rhombohedral AuAlS2(11-20) [R-3m, No. 166], thickness t = 12.3 Å | hybrid DFT (HSE06) | computed smallest direct gap 2.797 eV
trigonal La2LuScO6 [P3m1, No. 156] | DFT (PBEsol) (remark: without LO-TO splitting) | highest zone-center phonon frequency 635 cm-1
Na10CuAgAs4 [P2/m] | DFT (r2SCAN) | volume 22.9 Å³/atom
A15 Nb3Pt [Pm-3n, No. 223] | OFR2 (remark: doubtful: the average over energy may be far from the value at the Fermi level itself, and can even change the other way) | density of states within about 0.4 eV of the Fermi level 1.096 states/eV per atom
cubic FeRhPdZn(110) [F-43m, No. 216], thickness t = 6.3 Å | DFT (r2SCAN) | mean distance to the nearest neighbour 2.553 Å | distance between the film's outermost nuclei 4.511 Å | shortest distance between two atoms 2.503 Å
La8Ge5Bi [I-4], Si substituting for Ge (site 1 of 2), 1 in 10 | DFT-LDA (remark: doubtful: it includes the strain energy of another functional's geometry) | substitution energy 0.43 eV
trigonal CdZn2STe2(11-20) [P3m1, No. 156], thickness t = 6.4 Å | PBEsol+D3(BJ) | computed smallest direct gap 1.885 eV
rhombohedral YSc2Pd4In(10-10) [R-3m, No. 166], thickness t = 5.4 Å | MS-PBEl | density of states within about 0.2 eV of the Fermi level 0.681 states/eV per atom